Simulation summary

According to r²SCAN, monoclinic Zn₈LaMg₄ (No. 12) has a lattice constant a of 10.70 Å, a lattice constant b of 9.345 Å and a lattice constant c of 5.221 Å. At the r²SCAN level, an O-on-N substitution in tetragonal Hf₅BN₄ (No. 87) (1 in 12) shows a lattice constant a of 7.265 Å, a lattice constant c of 4.570 Å, a mean distance from the doped site to its 6 nearest neighbours of 2.365 Å and a change in volume per atom of 0.164 %. At the r²SCAN level, Cd5S3Se2 (Immm) shows a lattice constant a of 3.918 Å, a lattice constant b of 5.554 Å and a lattice constant c of 19.62 Å. According to HSE06+D3, monoclinic Bi₂Se₂Te (No. 12) has a lattice constant a of 7.311 Å, a lattice constant b of 4.221 Å, a lattice constant c of 10.32 Å, a density of 7.546 g/cm³, a mean distance to the nearest neighbour of 2.928 Å and a mean distance from Se to its 3 nearest neighbours of 2.854 Å. As measured, Bi2Se2Te (skippenite, R-3m) has a density of 7.94 g/cm³ (calculated from X-ray cell). According to GGA-PBEsol, monoclinic Fe₄Mn₃ (No. 12) has a lattice constant a of 16.12 Å, a lattice constant b of 3.914 Å, a lattice constant c of 2.386 Å, a density of 8.617 g/cm³, a mean distance to the nearest neighbour of 2.386 Å and a β of the conventional cell of 96.26 °. According to HSE, Sb substituting for Te in Ga2Se2Te (I41md) (1 in 6) has a lattice constant a of 7.361 Å, a lattice constant c of 10.89 Å, a mean distance from the doped site to its 2 nearest neighbours of 2.634 Å and a change in volume per atom of -0.058 %. At the r²SCAN level, hexagonal Zn₆Pt₃Sr₂ (No. 189) shows a lattice constant a of 7.764 Å, a lattice constant c of 4.143 Å, a density of 8.851 g/cm³, a mean distance to the nearest neighbour of 2.671 Å and a shortest distance between two atoms of 2.523 Å. According to r²SCAN, In2GaAlN4 (I-4) has a lattice constant a of 4.743 Å and a lattice constant c of 9.278 Å. At the r²SCAN level, a Ba-on-La substitution (13-fold site) in tetragonal YLa₄Mg₃ (No. 123) (1 in 16) shows a lattice constant a of 3.975 Å, a lattice constant c of 16.76 Å, a mean distance from the doped site to its 13 nearest neighbours of 3.809 Å and a change in volume per atom of 1.450 %. According to r²SCAN, an Ir-on-Co substitution in Heusler GaCo₂V (6.25% Ir) has a lattice constant a of 5.747 Å, a mean distance from the doped site to its 8 nearest neighbours of 2.549 Å and a change in volume per atom of 1.534 %. According to HSE, CdZnS2 (Pmn21) has a lattice constant a of 3.980 Å, a lattice constant b of 6.992 Å, a lattice constant c of 6.489 Å, a density of 4.449 g/cm³, a mean distance to the nearest neighbour of 2.396 Å and a shortest distance between two atoms of 2.342 Å. At the HSE level, tetragonal Pb₅SSe₂Te₂ (No. 107) shows a lattice constant a of 4.443 Å, a lattice constant c of 31.87 Å, a density of 7.817 g/cm³, a mean distance to the nearest neighbour of 2.966 Å and a shortest distance between two atoms of 2.819 Å.